Crystal; Symmetry; Functional; Polycrystalline shear modulus in the Voigt-Reuss-Hill approximation [GPa]; E_VRH [GPa]; Stiffness matrix element C11 [GPa]; Stiffness matrix element C12 [GPa]; Stiffness matrix element C13 [GPa]; Stiffness matrix element C33 [GPa]
HfN3Ti2; I4/mmm; SevenNet-0 (machine-learned potential); 122.8; 322.7; 473.2; 302.4; 133.0; 521.9